{"compound": "hydroxylated monoclinic HfO₂(1̄11) slab with a terminal OH density of 2.3 nm⁻² and a bridging OH density of 2.3 nm⁻²", "system": "supercell area of 1.31 nm²", "method": "HSE06-D3(BJ)//r2SCAN+rVV10", "remark": "the reference surface relaxed to a lower form", "slab E_HOMO (vacuum level = 0) [eV]": -7.52, "vacuum-referenced conduction band minimum (CBM) of the slab [eV]": -1.61}